Calculated properties

Within DFT-PBEsol, Ba2HfO4 (space group #139) is found to have a frequency of the highest optical mode at Γ in the computed cell of 797.8 1/cm.
Within r²SCAN+D4, K2AsOF5 (space group #107) is found to have a frequency of the highest optical mode at Γ in the computed cell of 876.0 1/cm.
Ba2Pb3SnS6 (space group #5) was studied in DFT-PBEsol, where its frequency of the highest optical mode at Γ in the computed cell equals 242.6 1/cm.
β-HfNBr was studied in MACE-MPA-0+D3(BJ) (machine-learned potential), where its frequency of the highest optical mode at Γ in the computed cell equals 667.8 1/cm.
Within r²SCAN+D3(BJ), Cs2KLaI6 (space group #225) is found to have a frequency of the highest optical mode at Γ in the computed cell of 156.8 1/cm.
Sc2MnRu3Si4 (space group #21) was studied in MACE-MPA-0 (machine-learned potential), where its frequency of the highest optical mode at Γ in the computed cell equals 430.2 1/cm and its energy of mixing ΔE_mix (reference states: ScMn2Si2 and ScRu2Si2, both in space group I4/mmm) equals 15.60 meV atom⁻¹.
Ni2SnPbO6 (space group #146) was studied in DFT-HSE06, where its frequency of the highest optical mode at Γ in the computed cell equals 629.8 1/cm and its highest spin magnetic moment among all atomic sites equals 1.754 Bohr magnetons.
SrZnIn (space group #12) was studied in PET-OMAD-S (machine-learned potential), where its frequency of the highest optical mode at Γ in the computed cell equals 159.5 1/cm.
Within PET-OMat-S (machine-learned potential), Ag2AuTeSe3Br (space group #8) is found to have a frequency of the highest optical mode at Γ in the computed cell of 205.3 1/cm and an energy of mixing ΔE_mix (reference states: Ag3TeSe3Br and Au3TeSe3Br, both in space group R3m) of 1.116 meV atom⁻¹.
Co2Si3Ge (space group Pn-3m) was studied in DFT-r2SCAN, where its frequency of the highest optical mode at Γ in the computed cell equals 359.3 1/cm and its energy of mixing ΔE_mix (reference states: CoSi2 and CoGe2, both in space group Fm-3m) equals 33.92 meV atom⁻¹.
Within r²SCAN+D3(BJ), RhPI2 (space group #156) (remark: doubtful: differences from other cells or methods may come from unequal k-meshes, smearings or other settings) is found to have a frequency of the highest optical mode at Γ in the computed cell of 443.7 1/cm.
Cs2ZrBr6 (space group #164) was studied in DFT-r2SCAN, where its frequency of the highest optical mode at Γ in the computed cell equals 219.5 1/cm.